{"formula": "Ru₂AgAu₃O₁₀", "sg": "Pmm2, #25", "xc": "rev-vdW-DF2", "remark": "doubtful: the cell and its end members may not have kept one structure", "E_mix (ref. RuAg₂O₅ and RuAu₂O₅, both I4mm) [meV/atom]": -20.94}